{"formula": "ruthenium", "sg": "P6_3/mmc, No. 194", "case": "1/3[-12-10](10-10) slip", "xc": "PBEsol on r2SCAN geometries", "remark": "not checked against measurements", "unstable stacking fault energy (also relaxed sideways) [mJ/m²]": 1235}
{"formula": "copper", "sg": "Fm-3m, No. 225", "case": "1/6[11-2](111) slip", "xc": "LDA on r2SCAN geometries", "remark": "not checked against measurements", "unstable stacking fault energy (relaxed only along the normal) [mJ/m²]": 202, "fault energy after the whole slip (relaxed only along the normal) [mJ/m²]": 48.6}